{"formula": "the reaction Al(CH3CH(CH2)CH3)2* + ZrCl4* → Al(CH3CH(CH2)CH3)2Cl* + ZrCl3* on Al-terminated D023-ZrAl3(110)", "xc": "harmonic transition-state theory on optB88-vdW//rev-vdW-DF2", "remark": "the same calculation in rev-vdW-DF2 missed its lab check on barriers; further bonds break past the saddle", "log10 of the forward rate constant in s⁻¹ (200 °C, per site at unit coverages)": 2.0, "log10 of the forward rate constant in s⁻¹ (300 °C, per site at unit coverages)": 3.9, "log10 of the forward rate constant in s⁻¹ (400 °C, per site at unit coverages)": 5.2, "log10 of the backward rate constant in s⁻¹ (300 °C, per site at unit coverages)": 8.9}
{"formula": "amorphous InZnO_x (In/Zn = 1/2)", "case": "O atom (bonded to 4 In; 3.79 Å from the defect) at interstitial H (charge +1; as a hydroxyl; nearest metals Zn at 2.2 Å, In at 2.5 Å, In at 2.7 Å, Zn at 2.8 Å and Zn at 2.9 Å)", "xc": "LAK on r2SCAN geometries", "remark": "such values missed their lab check; a learned potential made the glass; the sign means little, as η is near 1", "quadrupole coupling C_Q of ¹⁷O [MHz]": -2.08}
{"formula": "elementary step HCOOH* → CHOH* + O* on Mo(321) precovered with 2.4 cyclopentadienyl groups per nm²", "case": "1.67 nm² cell", "xc": "harmonic transition-state theory on optB88-vdW//rev-vdW-DF2", "remark": "the same calculation in rev-vdW-DF2 missed its lab check on clean surfaces' barriers; the layer has a lower arrangement that the search missed; any barrier to entering the layer is left out", "log10 of the reaction probability per collision from the gas (300 °C, if the layer doesn't block it)": 0.0}
{"formula": "4H-SiC", "sg": "P63mc", "case": "Si-site Ru (RuSi), on the hexagonal site of Si, net spin 1 μB at charge +1 and 0 μB at charge 0", "xc": "HSE06", "remark": "such barriers missed their lab check, and real ones can be far lower", "classical capture barrier from the configuration-coordinate curves (hole capture at charge 0) [eV]": 0.24, "Marcus capture barrier (hole capture at charge 0) [eV]": 0.23}